First-principles data

## BaYAg4 (F-43m, no. 216)
PET-OMAD-S (machine-learned potential) results
remark: without LO-TO splitting
top zone-centre optical mode: 171 1/cm

## Pb3Zn3S2Se4 (Cm, no. 8)
MACE-MPA-0 (machine-learned potential) results
remark: without LO-TO splitting
top zone-centre optical mode: 278 1/cm

## ReSSe (Cm, no. 8)
rev-vdW-DF2 results
remark: without LO-TO splitting
top zone-centre optical mode: 383 1/cm

## ordered BiOCl0.5Br0.5, 2D sheet
GGA-PBEsol results
remark: without LO-TO splitting
top zone-centre optical mode: 521 1/cm

## C2H6IAs (Pbca)
PET-OMAD-S+D3(BJ) (machine-learned potential) results
remark: without LO-TO splitting
top zone-centre optical mode: 3075 1/cm

## C5H5NO3 (Pnma, no. 62)
r2SCAN+D3(BJ) results
remark: without LO-TO splitting
top zone-centre optical mode: 3218 1/cm

## Y2GeC (P6_3/mmc, no. 194)
GGA-PBEsol results
remark: without LO-TO splitting
top zone-centre optical mode: 502 1/cm

## Mg2ZnO3 (I4/mmm, no. 139), -1% (100) biaxial strain
GGA-PBEsol results
remark: without LO-TO splitting
top zone-centre optical mode: 570 1/cm